Simulation summary

Compound; Case; Method; Remark; Result
gaseous Y(MeCp); name: (methylcyclopentadienyl)yttrium; PBE0-D3(BJ)//ωB97X-D3(BJ); "not checked against measurements; a ground state's spin is unsure"; "vertical ionization energy 5.29 eV; adiabatic ionization energy 5.22 eV; vertical electron affinity 0.52 eV; adiabatic electron affinity 0.59 eV"
gaseous SiF(SH); name: fluoro(sulfanyl)silicon; B2GP-PLYP-D3(BJ)//ωB97X-D3(BJ); not checked against measurements; "vertical ionization energy 9.59 eV; adiabatic ionization energy 9.29 eV; vertical electron affinity 0.26 eV; adiabatic electron affinity 0.57 eV; anion vertical detachment energy 1.10 eV"
gaseous Al(NMe2)3; name: tris(dimethylamido)aluminium; B2GP-PLYP-D3(BJ)//ωB97X-D3(BJ); -; vertical ionization energy 7.91 eV
gaseous B(CH2tBu)Cl2; name: dichloro(neopentyl)borane; PBE0-D3(BJ)//ωB97X-D3(BJ); -; "vertical ionization energy 10.31 eV; adiabatic ionization energy 9.62 eV"
gaseous Ni(CO)(PF3); name: carbonyl(trifluorophosphine)nickel; ωB97M-V//ωB97X-D3(BJ); "not checked against measurements; the double hybrid and the other functionals disagree"; "vertical ionization energy 7.88 eV; adiabatic ionization energy 7.19 eV; vertical electron affinity 0.37 eV; adiabatic electron affinity 0.64 eV; anion vertical detachment energy 0.94 eV"
gaseous MoCl4(PMe3)2; name: tetrachlorobis(trimethylphosphine)molybdenum; B2GP-PLYP-D3(BJ)//ωB97X-D3(BJ); not checked against measurements; "vertical ionization energy 7.49 eV; adiabatic ionization energy 6.99 eV; vertical electron affinity 2.29 eV; adiabatic electron affinity 2.62 eV; anion vertical detachment energy 2.83 eV"
gaseous Si(CH2Ph)Cl3; name: (benzyl)trichlorosilane; PBE0-D3(BJ)//ωB97X-D3(BJ); not checked against measurements; "vertical ionization energy 8.81 eV; adiabatic ionization energy 8.52 eV; anion vertical detachment energy 2.69 eV"
gaseous tBuCOOH; name: pivalic acid; ωB97M-V//ωB97X-D3(BJ); -; "vertical ionization energy 10.27 eV; adiabatic ionization energy 9.84 eV"
gaseous Mo(CO)4(CNMe); name: tetracarbonyl(methyl isocyanide)molybdenum; r2SCAN-D4//ωB97X-D3(BJ); -; vertical ionization energy 7.72 eV
gaseous SeEt2; name: diethylselenium; ωB97M-V//ωB97X-D3(BJ); -; vertical ionization energy 8.08 eV
gaseous Te(OH); name: hydroxotellurium; CCSD(T)//ωB97X-D3(BJ); not checked against measurements; "vertical ionization energy 8.63 eV; adiabatic ionization energy 8.57 eV; vertical electron affinity 1.65 eV; adiabatic electron affinity 1.81 eV; anion vertical detachment energy 1.85 eV"
gaseous GeMe(NH2); name: amido(methyl)germanium; ωB97M-V//ωB97X-D3(BJ); not checked against measurements; "vertical ionization energy 8.54 eV; adiabatic ionization energy 8.16 eV"
gaseous CdI2; name: cadmium diiodide; ωB97M-V//ωB97X-D3(BJ); -; vertical ionization energy 9.58 eV
gaseous RhCp(NMe3); name: (cyclopentadienyl)(trimethylamine)rhodium; r2SCAN-D4//ωB97X-D3(BJ); not checked against measurements; "vertical ionization energy 5.75 eV; adiabatic ionization energy 5.45 eV"
gaseous RuH; name: ruthenium monohydride; PBE0-D3(BJ)//ωB97X-D3(BJ); "not checked against measurements; not a one-electron transition, so may not be a spectrum's first strong band"; vertical ionization energy 8.27 eV
gaseous C7F8; name: octafluorotoluene; PBE0-D3(BJ)//ωB97X-D3(BJ); -; "vertical ionization energy 10.00 eV; adiabatic ionization energy 9.59 eV"
gaseous styrene; -; PBE0-D3(BJ)//ωB97X-D3(BJ); -; "vertical ionization energy 8.32 eV; adiabatic ionization energy 8.14 eV"
gaseous MnMe2; name: dimethylmanganese; PBE0-D3(BJ)//ωB97X-D3(BJ); -; vertical ionization energy 8.46 eV
gaseous AlMe(NEtMe); name: (ethylmethylamido)(methyl)aluminium; PBE0-D3(BJ)//ωB97X-D3(BJ); not checked against measurements; "vertical ionization energy 7.14 eV; adiabatic ionization energy 5.91 eV; vertical electron affinity 0.57 eV; adiabatic electron affinity 0.91 eV; anion vertical detachment energy 1.16 eV"
gaseous BCl2; name: boron dichloride; ωB97M-V//ωB97X-D3(BJ); not checked against measurements; "vertical ionization energy 8.65 eV; vertical electron affinity 0.74 eV; adiabatic electron affinity 1.43 eV; anion vertical detachment energy 2.21 eV"
gaseous CHF2CHF; name: 1,2,2-trifluoroethyl radical; PBE0-D3(BJ)//ωB97X-D3(BJ); not checked against measurements; "vertical ionization energy 10.02 eV; vertical electron affinity 0.27 eV; adiabatic electron affinity (the anion is in loosely held pieces) 1.69 eV; anion vertical detachment energy (the anion is in loosely held pieces) 4.30 eV"
gaseous Ru(allyl)(cod); name: (allyl)(1,5-cyclooctadiene)ruthenium; B2GP-PLYP-D3(BJ)//ωB97X-D3(BJ); not checked against measurements; "vertical ionization energy 6.96 eV; adiabatic ionization energy 6.12 eV; vertical electron affinity 1.28 eV; adiabatic electron affinity 1.52 eV; anion vertical detachment energy 2.12 eV"
gaseous SiH2I2; name: diiodosilane; r2SCAN-D4//ωB97X-D3(BJ); this method's mean absolute error is over its lab check's limit; vertical ionization energy 9.25 eV
gaseous AlH3(AsH3); name: (arsine)trihydridoaluminium; r2SCAN-D4//ωB97X-D3(BJ); not checked against measurements; "vertical ionization energy 9.93 eV; adiabatic ionization energy 8.92 eV; adiabatic electron affinity (the anion is in loosely held pieces) 0.76 eV; anion vertical detachment energy (the anion is in loosely held pieces) 2.86 eV"